Calculated properties

Crystal & Method & Remark & Static relative permittivity ε$_r$ \\
\hline
melt-quenched amorphous Si$_{0.59}$Al$_{0.41}$O$_{0.701}$N$_{0.729}$ & r2SCAN & a learned potential made the glass & 7.42 \\
melt-quenched amorphous (SiO$_2$)$_{0.333}$(ZnO)$_{0.333}$(Ga$_2$O$_3$)$_{0.111}$(GeO$_2$)$_{0.222}$ & r2SCAN & a learned potential made the glass & 8.06 \\
melt-quenched amorphous Ge$_{28}$Sb$_{18}$Se$_{54}$ (at.%) & r2SCAN & a learned potential made the glass & 21.5 \\
amorphous As30Sb27Se43 & r2SCAN & a learned potential made the glass & 20.0 \\
amorphous B49H30N21 at 2.272 g/cm³ & r2SCAN & a learned potential made the glass & 9.07 \\
melt-quenched amorphous Ge$_{30}$Se$_{29}$S$_{41}$ (at.%) & r2SCAN & a learned potential made the glass & 6.50 \\
melt-quenched amorphous Sn$_5$Se$_{95}$ (at.%) & r2SCAN & a learned potential made the glass & 10.2 \\
amorphous Sb21Ge18Se61 & r2SCAN & a learned potential made the glass & 16.4 \\
melt-quenched amorphous (HfO$_2$)$_{0.53}$(MgO)$_{0.47}$ & r2SCAN & a learned potential made the glass & 16.4 \\
melt-quenched amorphous Ge$_{27}$Sb$_{24}$Se$_{49}$ (at.%) & r2SCAN & a learned potential made the glass & 24.3 \\
melt-quenched amorphous H$_{44}$Si$_{31}$C$_{25}$ (ρ = 2.086 g/cm³) & r2SCAN & a learned potential made the glass & 6.79 \\
melt-quenched amorphous (In$_2$O$_3$)$_{0.389}$(SnO$_2$)$_{0.347}$(WO$_3$)$_{0.264}$ & r2SCAN & a learned potential made the glass & 15.7 \\
melt-quenched amorphous B$_{40}$H$_{31}$N$_{29}$ (ρ = 2.009 g/cm³) & r2SCAN & a learned potential made the glass & 6.06 \\
melt-quenched amorphous (SiO$_2$)$_{0.592}$(Al$_2$O$_3$)$_{0.183}$(ZrO$_2$)$_{0.225}$ & r2SCAN & a learned potential made the glass & 7.78 \\
melt-quenched amorphous (SiO$_2$)$_{0.603}$(B$_2$O$_3$)$_{0.117}$(SrO)$_{0.168}$(TiO$_2$)$_{0.112}$ & r2SCAN & a learned potential made the glass & 6.25 \\
amorphous Ge32Te40Se28 & r2SCAN & a learned potential made the glass & 18.5 \\
melt-quenched amorphous (HfO$_2$)$_{0.89}$(SrO)$_{0.11}$ & r2SCAN & a learned potential made the glass & 17.4 \\
melt-quenched amorphous (TiO$_2$)$_{0.535}$(SiO$_2$)$_{0.396}$(Y$_2$O$_3$)$_{0.07}$ & r2SCAN & a learned potential made the glass & 14.6 \\
melt-quenched amorphous (TiO$_2$)$_{0.6}$(ZrO$_2$)$_{0.28}$(MgO)$_{0.12}$ & r2SCAN & a learned potential made the glass & 24.9 \\
amorphous Al35Hf23Y23Ti19 oxide & r2SCAN & a learned potential made the glass & 17.2 \\
amorphous Hf89Nb11 oxide & r2SCAN & a learned potential made the glass & 21.1 \\
amorphous Al37Si34P29 oxide & r2SCAN & a learned potential made the glass & 4.33 \\
amorphous Hf68Zr19Si13 oxide & r2SCAN & a learned potential made the glass & 18.2 \\
melt-quenched amorphous Si$_{0.66}$La$_{0.17}$Y$_{0.17}$O$_{1.073}$N$_{0.505}$ & r2SCAN & a learned potential made the glass & 11.0 \\